DFT results

## α-Al2O3 in R-3c, Nb on Al's site, charge 0, spin 1, about C3 symmetry, nucleus: Nb with 6 O at 2.04 to 2.13 Å, part of the defect and with the most spin
DD-PBE0 on HSE06 geometries results
remark: transition-metal guests' couplings missed their lab check; the orbital term is left out, and may be large
anisotropic hyperfine constant b of ⁹³Nb (A∥ = a + 2b): -39.1 MHz